{"formula": "diffusion of the pair of substitutional Al and a vacancy on Si sites along the (211) twin boundary in C11b WSi2", "xc": "GGA-PBEsol", "remark": "not checked against measurements", "diffusion barrier along [1-20] [eV]": 1.71, "diffusion barrier along [21-5] [eV]": 1.71, "minimum migration barrier over directions, relative to the bulk value [eV]": 1.04}
{"formula": "diffusion of the N vacancy in bulk rock-salt TiN", "xc": "r2SCAN meta-GGA", "remark": "not checked against measurements", "E_m [eV]": 3.78}
{"formula": "diffusion of the pair of substitutional Mn and a vacancy on Al sites along the Σ3 (111)[1-10] symmetric tilt grain boundary in CsCl-type IrAl", "xc": "r2SCAN meta-GGA", "remark": "not checked against measurements", "diffusion barrier along [1-10] [eV]": 1.38, "diffusion barrier along [11-2] [eV]": 1.38, "minimum migration barrier over directions, relative to the bulk value [eV]": -1.75, "migration barrier in the easiest direction minus the bulk's, plus the segregation energy [eV]": 0.08}
{"formula": "ScAl", "sg": "Pm-3m", "case": "Ni migration by the vacancy mechanism, on Al's site, paired with a vacancy of Al", "xc": "optB86b-vdW on r2SCAN geometries", "remark": "not checked against measurements; the whole cell distorts, so it may depend on the cell's size; activation energies built on it missed their lab check", "migration barrier in all three dimensions [eV]": 2.25, "energy of the highest solute–vacancy exchange transition state above the lowest-energy solute–vacancy pair [eV]": 2.25}
{"formula": "fcc Pt", "case": "V_Pt-mediated Au_Pt diffusion, path: the lowest for long-range travel", "xc": "RPBE", "migration energy [eV]": 1.12}
{"formula": "hexagonal Ti2AlC (titanium aluminum carbide)", "sg": "P63/mmc, #194", "case": "vacancy-mediated migration of Ni, on Al's site, paired with a vacancy of Al", "xc": "RPBE on r2SCAN geometries", "remark": "not checked against measurements; a lower path may be missing; activation energies built on it missed their lab check", "E_m in the (001) plane [eV]": 0.84, "energy of the highest solute–vacancy exchange transition state above the lowest-energy solute–vacancy pair [eV]": 0.24}
{"formula": "VN", "sg": "P-6m2", "case": "Nb migration by the vacancy mechanism, on V's site, paired with a vacancy of V", "xc": "RPBE on r2SCAN geometries", "remark": "not checked against measurements; activation energies built on it missed their lab check", "E_m in the (001) plane [eV]": 2.85, "upper bound on the migration barrier for three-dimensional diffusion [eV]": 3.08, "energy of the highest solute–vacancy exchange transition state above the lowest-energy solute–vacancy pair [eV]": 2.85}
{"formula": "tetragonal TiTaN2 (titanium tantalum nitride)", "sg": "I41/amd, #141", "case": "V_N-mediated Mn_N diffusion, an ordered alloy", "xc": "optB86b-vdW on r2SCAN geometries", "remark": "not checked against measurements; a lower path may be missing; activation energies built on it missed their lab check", "migration barrier in all three dimensions [eV]": 2.02, "energy of the highest solute–vacancy exchange transition state above the lowest-energy solute–vacancy pair [eV]": 1.04}
{"formula": "diffusion of the interstitial N along the Σ5 (310)[001] symmetric tilt grain boundary in θ-CuAl2", "xc": "RPBE", "remark": "not checked against measurements", "diffusion barrier along [001] [eV]": 1.13, "diffusion barrier along [1-30] [eV]": 2.24, "minimum migration barrier over directions, relative to the bulk value [eV]": -0.37, "migration barrier in the easiest direction minus the bulk's, plus the segregation energy [eV]": -0.51}
{"formula": "hexagonal MoC (molybdenum carbide)", "sg": "P-6m2, #187", "case": "Ni interstitial migration", "xc": "r2SCAN meta-GGA", "remark": "not checked against measurements", "E_m in the (001) plane [eV]": 2.75, "upper bound on the migration barrier for three-dimensional diffusion [eV]": 4.45, "solution energy at the highest saddle point, relative to bulk Ni [eV]": 7.75}
{"formula": "RhSi", "sg": "Pnma", "case": "Ni migration by the vacancy mechanism, on Rh's site, paired with a vacancy of Rh, axes b < a < c", "xc": "optB86b-vdW on r2SCAN geometries", "remark": "not checked against measurements; activation energies built on it missed their lab check", "diffusion barrier along [010] [eV]": 2.58, "upper-bound migration barrier for diffusion in the (001) plane [eV]": 3.03, "upper bound on the migration barrier for three-dimensional diffusion [eV]": 3.13, "energy of the highest solute–vacancy exchange transition state above the lowest-energy solute–vacancy pair [eV]": 2.58}
{"formula": "cubic Ta", "sg": "Im-3m, #229", "case": "vacancy-mediated migration of Li, on Ta's site, paired with a vacancy of Ta", "xc": "r2SCAN meta-GGA", "remark": "not checked against measurements", "migration barrier in all three dimensions [eV]": 0.90, "energy of the highest solute–vacancy exchange transition state above the lowest-energy solute–vacancy pair [eV]": 0.42, "solute–vacancy binding enthalpy at 0 K (positive when the pair is bound) [eV]": 0.27}
{"formula": "diffusion of the interstitial C along the (101) twin boundary in MnP-type NiSi", "xc": "r2SCAN meta-GGA", "remark": "not checked against measurements; some host atoms leave their sites in the lowest form", "diffusion barrier along [010] [eV]": 1.19, "diffusion barrier along [-101] [eV]": 1.35, "minimum migration barrier over directions, relative to the bulk value [eV]": 0.17, "migration barrier in the easiest direction minus the bulk's, plus the segregation energy [eV]": -1.29}
{"formula": "cubic Ni-Al compound NiAl", "sg": "Pm-3m, #221", "case": "vacancy-mediated migration of Nb, on Al's site, paired with a vacancy of Al", "xc": "PBEsol on r2SCAN geometries", "remark": "not checked against measurements; an upper bound; activation energies built on it missed their lab check", "migration barrier in all three dimensions [eV]": 2.06, "energy of the highest solute–vacancy exchange transition state above the lowest-energy solute–vacancy pair [eV]": 1.79}
{"formula": "BN", "sg": "F-43m", "case": "Pd migration by the interstitial mechanism, path: the lowest for long-range travel, charge 0", "xc": "HSE06 hybrid DFT", "remark": "not checked against measurements", "migration energy [eV]": 2.27, "migration volume (positive if pressure raises the barrier) [Å3]": 0.0, "dE_m/dε for in-plane biaxial strain, (001) plane (ε > 0 in tension, min. over orientations) [meV/%]": -54, "maximum ∂E_m/∂ε_biax over orientations, (001) plane, tensile strain positive [meV/%]": 57, "minimum strain derivative of the migration barrier over orientations, uniaxial stress along [110] (tensile strain positive) [meV/%]": -98, "max. dE_m/dε over orientations (uniaxial stress ∥ [110], tensile ε > 0) [meV/%]": 95}
{"formula": "cubic Rh-Al compound RhAl", "sg": "Pm-3m, #221", "case": "vacancy-mediated migration of Si, on Al's site, paired with a vacancy of Al", "xc": "optB86b-vdW on r2SCAN geometries", "remark": "not checked against measurements; activation energies built on it missed their lab check", "migration barrier in all three dimensions [eV]": 2.08, "energy of the highest solute–vacancy exchange transition state above the lowest-energy solute–vacancy pair [eV]": 1.59}
{"formula": "tetragonal IrO2 (iridium oxide)", "sg": "P42/mnm, #136", "case": "Mn interstitial migration", "xc": "optB86b-vdW on r2SCAN geometries", "remark": "not checked against measurements", "diffusion barrier along [001] [eV]": 0.30, "migration barrier in all three dimensions [eV]": 1.87, "solution energy at the highest saddle point, relative to bulk Mn [eV]": 1.81}
{"formula": "hexagonal MoP (molybdenum phosphide)", "sg": "P-6m2, #187", "case": "Mg interstitial migration", "xc": "PBEsol on r2SCAN geometries", "remark": "not checked against measurements", "E_m in the (001) plane [eV]": 0.93, "migration barrier in all three dimensions [eV]": 1.50, "solution energy at the highest saddle point, relative to bulk Mg [eV]": 6.95}
{"formula": "TiSi", "sg": "Pnma", "case": "Co migration by the vacancy mechanism, on Si's site, paired with a vacancy of Si, axes b < c < a", "xc": "r2SCAN meta-GGA", "remark": "not checked against measurements; activation energies built on it missed their lab check", "diffusion barrier along [010] [eV]": 2.91, "upper bound on the migration barrier for three-dimensional diffusion [eV]": 3.07, "energy of the highest solute–vacancy exchange transition state above the lowest-energy solute–vacancy pair [eV]": 1.05}
{"formula": "orthorhombic MoN (molybdenum nitride)", "sg": "Pnma, #62", "case": "Rh interstitial migration, axes b < c < a", "xc": "PBEsol on r2SCAN geometries", "remark": "not checked against measurements; the perfect host can distort, which makes this less sure", "diffusion barrier along [010] [eV]": 2.16, "migration barrier in all three dimensions [eV]": 2.52, "solution energy at the highest saddle point, relative to bulk Rh [eV]": 9.35}
{"formula": "diffusion of the interstitial F along the coincidence interface of tetragonal MoSi2(110) with Ta-terminated WC-type TaN(0001)", "case": "matched at 4:9 surface cells, rotated by 0.1°, TaN strained by 2.8% and 2.5%", "xc": "r2SCAN meta-GGA", "remark": "this method missed its lab check; an idealized interface", "diffusion barrier along [-111] [eV]": 2.45, "migration barrier in the plane, perpendicular to [-111] [eV]": 2.45, "minimum migration barrier over directions, relative to the bulk value [eV]": 1.98, "migration barrier in the easiest direction minus the bulk's, plus the segregation energy [eV]": -1.97}
{"formula": "cubic Pt-Al compound PtAl2", "sg": "Fm-3m, #225", "case": "vacancy-mediated migration of Y, on Al's site, paired with a vacancy of Al", "xc": "optB86b-vdW on r2SCAN geometries", "remark": "not checked against measurements; activation energies built on it missed their lab check", "migration barrier in all three dimensions [eV]": 1.02, "energy of the highest solute–vacancy exchange transition state above the lowest-energy solute–vacancy pair [eV]": 0.05}
{"formula": "tetragonal Ru-Al compound Ru2Al3", "sg": "I4/mmm, #139", "case": "vacancy-mediated migration of La, on Al's site, paired with a vacancy of Al", "xc": "RPBE on r2SCAN geometries", "remark": "not checked against measurements; activation energies built on it missed their lab check", "E_m in the (001) plane [eV]": 2.36, "upper bound on the migration barrier for three-dimensional diffusion [eV]": 4.14, "energy of the highest solute–vacancy exchange transition state above the lowest-energy solute–vacancy pair [eV]": 2.36}
{"formula": "diffusion of the pair of substitutional Sb and a vacancy on Si sites along the (114)[1-10] symmetric tilt grain boundary in C11b MoSi2", "xc": "r2SCAN meta-GGA", "remark": "not checked against measurements", "diffusion barrier along [1-10] [eV]": 3.41, "diffusion barrier along [22-1] [eV]": 4.26, "minimum migration barrier over directions, relative to the bulk value [eV]": 2.44, "migration barrier in the easiest direction minus the bulk's, plus the segregation energy [eV]": -0.75}